First-principles data

1. C4H9N5 (space group C2/c): r2SCAN (remark: doubtful) harmonic average of the effective mass of holes over crystal directions 3.601 mₑ
2. Mn3Fe2Co2 (space group Fmmm), +0.8% uniaxial strain along [001]: PBEsol+DMFT long-time d-shell moment in the paramagnet (maximum over sites) 3.363 μ_B, instantaneous d-shell moment (maximum over sites) 3.570 μ_B
3. Rb2TiClBr5 (space group I4mm): r2SCAN0 calculated energy gap 3.71 eV
4. GdPdGe (space group P-62m): HISS net spin moment 2.39 μ_B/atom
5. ordered In0.6Ga0.4P0.4Sb0.6 (space group C2): HSE06 calculated direct band gap 0.814 eV
6. Tl2VSCl5 (space group I4mm): LAK electron effective mass m* 2.01 mₑ
7. chalcopyrite ZnSiP2, -1.6% biaxial strain in the (001) plane: mBJ electron effective mass m* 0.36 mₑ [measured: unstrained ZnSiP2 (I-42d): electron mass 0.4 m_e (single crystal)]
8. ordered Zr0.75Ti0.25O2 (space group P-43m), at 7.5 GPa: PBEsol (remark: doubtful) electron effective mass m* 1.87 mₑ
9. Ti5Mo3C2N2 (space group C2), +6.75% shear strain between [100] and [010]: r2SCAN average nearest-neighbor distance 2.063 Å, min. N–1NN distance 2.029 Å, longest N–X distance (X = first-shell neighbor) 2.186 Å
10. LaLuBi2 (space group P4/mmm): r2SCAN enthalpy of formation -1.07 eV/atom
11. CuFeBr2I2 (space group P1), +2% biaxial strain in the (001) plane, other dimensions held: r2SCAN+rVV10 electron effective mass m* 4.91 mₑ
12. MnRh2Cu6 (space group C2/m): PBEsol+DMFT long-time d-shell moment in the paramagnet (maximum over sites) 3.499 μ_B, instantaneous d-shell moment (maximum over sites) 3.669 μ_B